First-principles data

Formula & Symmetry & Case & Theory & Remark & Result \\
\hline
Ta$_2$Ba$_2$O$_7$ & C2/m, monoclinic & (110) surface plane, film thickness 6.2 Å & DFT (LDA) & - & theoretical band gap 3.70 eV \\
HfRh2Zn & P4/mmm & - & rev-vdW-DF2 & - & average DOS within approximately ±0.4 eV of the Fermi level 0.182 states/eV per atom \\
SnAu & Pnma, orthorhombic & (110) surface plane, film thickness 9.9 Å & PET-OMat-S (machine-learned potential) & - & γ$_{surf}$ 0.44 J m-2 \\
CdSr$_2$TeO$_6$ & C2/m, monoclinic & - & r2SCAN+D4 & doubtful & hole effective mass m$_h$* harmonically averaged over directions 2.226 m0 \\
AuPdRhZr & Pmmm, orthorhombic & neutral antisite Au on the Pd sublattice (Au$_{\mathrm{Pd}}$), 32 atoms/cell & DFT-r2SCAN & - & mean radial shift ⟨Δr⟩ of the defect's first neighbours (negative if inward) 0.023 Å; maximum change in position of a host atom 0.051 Å \\
TiPd$_3$La$_2$Ge$_4$ & C222, orthorhombic & Cd on the Pd site (Cd$_{\mathrm{Pd}}$) (5-fold site), on 1 of 9 sublattice sites & DFT-PBEsol & - & average DOS within approximately ±0.4 eV of the Fermi level 0.480 states/eV per atom \\
ScYMg & P4/nmm, tetragonal & (100) surface plane, film thickness 8.4 Å & v2-sregTM & - & E$_{vac}$ − E$_F$ 3.26 eV \\
W$_8$Nb$_2$Ta & C2/m, monoclinic & (100) surface plane, film thickness 7.8 Å & r2SCAN+rVV10 & - & γ$_{surf}$ 3.83 J m-2 \\
Ti$_2$WS$_6$ & P$\bar{3}$1m, trigonal & - & OFR2 & - & cell volume per atom 18.3 A^3/atom \\
ferberite (ferrous tungstate) & - & (001) surface plane, film thickness 9.8 Å & BEEF-vdW & - & E$_{vac}$ − E$_{VBM}$ 5.99 eV \\
AlGa$_4$P$_3$Sb$_2$ & Cm, monoclinic & neutral antisite P on the Ga sublattice (P$_{\mathrm{Ga}}$) (site 2 of 4), 30-atom simulation cell, with respect to the elemental phases & DFT-HSE06 & doubtful: it includes the strain energy of another functional's geometry & defect formation energy 2.36 eV \\
HfZnMgO$_4$ & Imma, orthorhombic & neutral antisite Zn on the Hf sublattice (Zn$_{\mathrm{Hf}}$), 28 atoms/cell & DD-PBE0 & - & theoretical HOMO-LUMO gap 0.000 eV; net magnetic moment of the simulation cell (spin only) 2 μ_B; largest local spin magnetic moment μ$_{spin}$ 0.302 μ_B \\
SrInClBr2 & P21/m & (010) surface, 7.1 Å film & DFT-HSE06 & - & E$_{vac}$ − E$_{VBM}$ 6.12 eV \\
chalcopyrite ZnSiAs2 & I-42d & Br substituting for As, 1 in 16 & DFT-HSE06 & doubtful: it includes the strain energy of another functional's geometry & substitution energy 1.77 eV \\
CuFrCl$_3$ & C2/c, monoclinic & neutral vacancy on the Cu sublattice (V$_{\mathrm{Cu}}$), 30 atoms/cell & DFT-PBEsol & - & net magnetic moment of the simulation cell (spin only) 3 μ_B; largest local spin magnetic moment μ$_{spin}$ 0.463 μ_B \\
PdGa3 & Cmcm & (100) surface, 8.5 Å film & r2SCAN+SOC & - & theoretical band gap 0.00 eV \\
Cu$_3$PdBa$_2$Sb$_4$ & P$\bar{4}$m2, tetragonal & neutral vacancy on the Cu sublattice (V$_{\mathrm{Cu}}$) (4-fold site), 30 atoms/cell & DFT-PBEsol & - & average DOS within approximately ±0.4 eV of the Fermi level 0.410 states/eV per atom \\
ZrSnS4 & Pmn21 & - & DFT (LDA) & doubtful: it includes the strain energy of another functional's geometry & formation enthalpy -1.03 eV/atom \\
PbLa$_5$SiO$_{12}$ & C2, monoclinic & - & v2-sregTM & - & average DOS within approximately ±0.4 eV of the Fermi level 0.621 states/eV per atom \\
Cd$_8$S$_3$Se$_3$Te$_2$ & Pm, monoclinic & neutral H interstitial (H$_{\mathrm{i}}$), 32 atoms/cell & DFT-HSE06 & - & theoretical largest E$_g$ near the Fermi energy 1.263 eV; theoretical HOMO-LUMO gap 0.000 eV \\
CsKPdH4 & I-4m2 & (100) surface, 15.2 Å film & DFT-HSE06 & - & E$_{vac}$ − E$_{VBM}$ 5.22 eV \\
Mo$_3$Ta$_3$CN$_3$ & P4mm, tetragonal & vanadium on the Mo site (next to 2 N), on 1 of 12 sublattice sites & DFT-r2SCAN & - & substitution energy -0.37 eV \\
Ti$_2$TaO$_6$ & P4$_2$/mnm, tetragonal & (001) surface plane, film thickness 4.5 Å & BLYP & - & E$_{vac}$ − E$_{VBM}$ 3.65 eV \\
In$_2$YBa & P4/mmm, tetragonal & (110) surface plane, film thickness 11.0 Å & DFT-HSE06 & - & theoretical band gap 0.00 eV \\
Ca$_2$SCl$_2$ & R$\bar{3}$m, rhombohedral & O on the S site (O$_{\mathrm{S}}$), on 1 of 7 sublattice sites & r2SCAN+D3(BJ) & - & substitution energy -0.40 eV \\
K$_2$P$_3$ & Fddd, orthorhombic & neutral vacancy on the K sublattice (V$_{\mathrm{K}}$) (10-fold site), 40 atoms/cell & TPSSh & - & theoretical largest E$_g$ near the Fermi energy 1.382 eV; net magnetic moment of the simulation cell (spin only) 1 μ_B; largest local spin magnetic moment μ$_{spin}$ 0.093 μ_B \\
WSeTe & Pmmn, orthorhombic & neutral vacancy on the Se sublattice (V$_{\mathrm{Se}}$), 24-atom simulation cell, with respect to the elemental phases & DFT-r2SCAN & doubtful: it includes the strain energy of another functional's geometry & defect formation energy 3.14 eV \\
Mo$_6$WNb$_2$ & C2/m, monoclinic & - & DFT-PBEsol & - & cell volume per atom 15.8 A^3/atom \\
MgZn2-type Cd$_2$Ca & - & (10$\bar{1}$0) surface plane, film thickness 10.3 Å & DFT-PBEsol & - & γ$_{surf}$ 0.78 J m-2 \\
Co$_2$IrW & - & (010)-cut slab, ~9 Å slab cut parallel to {10-10} of the hexagonal parent structure, with Ni occupying the outermost Ir sites & DFT-HSE06 & - & theoretical band gap 0.00 eV \\
HfVS2Se2 & - & neutral V vacancy in a sheet, 36-atom cell, from the pure elements & SevenNet-0 (machine-learned potential) & - & defect formation energy 3.50 eV \\
SrTeF$_6$ & C2/m, monoclinic & (100) surface plane, film thickness 8.9 Å & DFT-PBEsol & - & theoretical min. direct gap 4.849 eV \\